## CuNa2SbS4 (I-4)
DFT-r2SCAN results
bulk modulus K: 32 GPa

## Re3VZr2 (R-3m), (01-15) slab
DFT-r2SCAN results
WF: 4.13 eV